{"formula": "BaGa2As2", "sg": "No. 14", "case": "at 600 kelvin", "xc": "r2SCAN+rVV10", "cubic forces at classical thermal displacements percent of harmonic": 28, "four phonon percent of heat carrying phonons scattering": 9, "tunnelling percent of conductivity": 16}
{"formula": "Ca6Ni5O15", "sg": "No. 4", "case": "at 300 kelvin", "xc": "r2SCAN+U", "cubic forces at classical thermal displacements percent of harmonic": 15, "four phonon percent of heat carrying phonons scattering": 7, "tunnelling percent of conductivity": 23}
{"formula": "ordered Ga0.25Al0.75As", "sg": "No. 215", "case": "at 300 kelvin", "xc": "r²SCAN", "cubic forces at classical thermal displacements percent of harmonic": 16, "four phonon percent of heat carrying phonons scattering": 11, "tunnelling percent of conductivity": 1}
{"formula": "α-ZrSi", "sg": "No. 62", "case": "at 600 kelvin", "xc": "r²SCAN", "cubic forces at classical thermal displacements percent of harmonic": 18, "four phonon percent of heat carrying phonons scattering": 4, "tunnelling percent of conductivity": 1}
{"formula": "BaSr4Au2O8", "sg": "No. 139", "case": "at 600 kelvin", "xc": "r²SCAN", "cubic forces at classical thermal displacements percent of harmonic": 24, "four phonon percent of heat carrying phonons scattering": 19, "tunnelling percent of conductivity": 21}
{"formula": "1T-ZrSe2", "sg": "No. 164", "case": "at 300 kelvin", "xc": "r2SCAN+rVV10", "cubic forces at classical thermal displacements percent of harmonic": 18, "four phonon percent of heat carrying phonons scattering": 7, "tunnelling percent of conductivity": 1}
{"formula": "Zn3MnFe8O16", "sg": "No. 115", "case": "at 600 kelvin", "xc": "r2SCAN+U", "cubic forces at classical thermal displacements percent of harmonic": 24, "four phonon percent of heat carrying phonons scattering": 9, "tunnelling percent of conductivity": 9}
{"formula": "Zn2V3O8", "sg": "No. 1", "case": "at 300 kelvin", "xc": "r2SCAN+U", "cubic forces at classical thermal displacements percent of harmonic": 16, "four phonon percent of heat carrying phonons scattering": 8, "tunnelling percent of conductivity": 6}
{"formula": "α-PbO", "sg": "No. 129", "case": "at 300 kelvin", "xc": "r2SCAN+rVV10", "cubic forces at classical thermal displacements percent of harmonic": 18, "four phonon percent of heat carrying phonons scattering": 11, "tunnelling percent of conductivity": 2}
{"formula": "Ga2Se2S", "sg": "No. 44", "case": "at 300 kelvin", "xc": "r2SCAN+rVV10", "cubic forces at classical thermal displacements percent of harmonic": 18, "four phonon percent of heat carrying phonons scattering": 13, "tunnelling percent of conductivity": 1}
{"formula": "In2MoO6", "sg": "No. 136", "case": "at 600 kelvin", "xc": "r²SCAN", "cubic forces at classical thermal displacements percent of harmonic": 22, "four phonon percent of heat carrying phonons scattering": 14, "tunnelling percent of conductivity": 22}
{"formula": "AgRhGeS4", "sg": "No. 74", "case": "at 300 kelvin", "xc": "r²SCAN", "cubic forces at classical thermal displacements percent of harmonic": 15, "four phonon percent of heat carrying phonons scattering": 5, "tunnelling percent of conductivity": 4}
{"formula": "ZnAl2TeSe3", "sg": "P1", "case": "at 600 K", "xc": "r2SCAN+rVV10", "cubic forces at classical thermal displacements percent of harmonic": 25, "four phonon percent of heat carrying phonons scattering": 14, "tunnelling percent of conductivity": 2}
{"formula": "D022 VNi3", "sg": "I4/mmm", "case": "at 600 K", "xc": "r²SCAN", "cubic forces at classical thermal displacements percent of harmonic": 20, "four phonon percent of heat carrying phonons scattering": 24, "tunnelling percent of conductivity": 3}
{"formula": "orthorhombic BaF2", "sg": "No. 62", "case": "at 300 kelvin", "xc": "r²SCAN", "cubic forces at classical thermal displacements percent of harmonic": 22, "four phonon percent of heat carrying phonons scattering": 14, "tunnelling percent of conductivity": 16}
{"formula": "YCuS2", "sg": "No. 62", "case": "at 300 kelvin", "xc": "r²SCAN", "cubic forces at classical thermal displacements percent of harmonic": 22, "four phonon percent of heat carrying phonons scattering": 21, "tunnelling percent of conductivity": 12}
{"formula": "KBPO4F", "sg": "No. 9", "case": "at 600 kelvin", "xc": "r²SCAN", "cubic forces at classical thermal displacements percent of harmonic": 19, "four phonon percent of heat carrying phonons scattering": 26, "tunnelling percent of conductivity": 27}
{"formula": "CaCN2", "sg": "No. 166", "case": "at 300 kelvin", "xc": "r²SCAN", "cubic forces at classical thermal displacements percent of harmonic": 16, "four phonon percent of heat carrying phonons scattering": 39, "tunnelling percent of conductivity": 1}
{"formula": "PtP2O6", "sg": "No. 53", "case": "at 300 kelvin", "xc": "r²SCAN", "cubic forces at classical thermal displacements percent of harmonic": 13, "four phonon percent of heat carrying phonons scattering": 12, "tunnelling percent of conductivity": 1}
{"formula": "Na3Mn2SbO6", "sg": "C2/m", "case": "at 600 K", "xc": "r2SCAN+U", "cubic forces at classical thermal displacements percent of harmonic": 25, "four phonon percent of heat carrying phonons scattering": 15, "tunnelling percent of conductivity": 18}
{"formula": "HgO", "sg": "No. 154", "case": "at 300 kelvin", "xc": "r2SCAN+rVV10", "cubic forces at classical thermal displacements percent of harmonic": 19, "four phonon percent of heat carrying phonons scattering": 19, "tunnelling percent of conductivity": 7}
{"formula": "CeOs4B4", "sg": "P42/n", "case": "at 600 K", "xc": "r²SCAN", "cubic forces at classical thermal displacements percent of harmonic": 18, "four phonon percent of heat carrying phonons scattering": 5, "tunnelling percent of conductivity": 3}
{"formula": "cristobalite-like BPO4", "case": "at 300 kelvin", "xc": "r²SCAN", "cubic forces at classical thermal displacements percent of harmonic": 11, "four phonon percent of heat carrying phonons scattering": 8, "tunnelling percent of conductivity": 0.00}
{"formula": "Ba2Mg2P3", "sg": "C2/m", "case": "at 300 K", "xc": "r2SCAN+rVV10", "cubic forces at classical thermal displacements percent of harmonic": 19, "four phonon percent of heat carrying phonons scattering": 6, "tunnelling percent of conductivity": 5}